We ran HSE06 hybrid DFT on MnPd2Ga (Fm-3m) and found that its N(E) within ~0.2 eV of E<sub>F</sub> is 0.347 states/eV per atom, its spin polarization ratio near the Fermi energy is -13.41 % and its maximum local spin moment is 4.431 μ_B.

When Zn<sub>4</sub>CaSe<sub>4</sub>Te (Imm2) is calculated with mBJ, the calculated direct band gap is 2.401 eV.

When Al<sub>4</sub>GaP<sub>5</sub> (I-4m2) is calculated with DFT (PBEsol) (remark: doubtful), the effective mass of electrons is 0.33 mₑ.

When InSc<sub>3</sub>N<sub>4</sub> (Pmmm) is calculated with DFT-LDA, the average volume per atom is 11.2 Å³/atom.

We ran HSE06 hybrid DFT on NbMo2Si6 (C222) (+2% biaxial strain in the (001) plane, other dimensions held) and found that its N(E) within ~0.2 eV of E<sub>F</sub> is 0.229 states/eV per atom, its energy difference ΔE with respect to the unstrained lattice is 16.07 meV/atom and its half-trace of the in-plane stress tensor (compression negative) is 9.018 GPa.

We ran HSE06 hybrid DFT on KLi2Bi (Pmmn) and found that its density is 3.742 g cm⁻³, its avg. NN distance r<sub>NN</sub> is 3.025 Å, its a-axis lattice constant is 4.856 Å, its unit-cell edge length b is 7.185 Å, its cell length c is 6.664 Å and its mean Bi–neighbor distance (6 nearest neighbors) is 2.860 Å.

We ran GFN1-xTB (tight binding) on Al<sub>5</sub>P<sub>4</sub>As (I-4m2) (under uniaxial strain of -3.6% in the [100] direction) and found that its average volume per atom is 21.1 Å³/atom.

When Ni<sub>2</sub>Ti (Cmcm) (under uniaxial strain of +2% in the [010] direction) is calculated with HISS (remark: doubtful: the average over energy may be far from the value at the Fermi level itself, and can even change the other way), the N(E) within ~0.2 eV of E<sub>F</sub> is 0.460 states/eV per atom.